DFT results

Compound  Space group  System  Functional  Remark  Result
MgSn3O4  I4mm, no. 107  -  optB88-vdW  -  volume 18 Å³ per atom
Y2PdSi  Amm2, no. 38  -  PET-OMAD-S (machine-learned potential)  -  volume 22 Å³ per atom
MgV2O6  C2/m, no. 12  +1.6% (001) biaxial strain, out-of-plane dimension fixed  DFT-PBEsol  doubtful: this method may have relaxed the cell to another structure than the given one  ε(0) 13
K2NbSbO6  Fm-3m, no. 225  -  PET-OMAD-S (machine-learned potential)  -  bulk modulus 166 GPa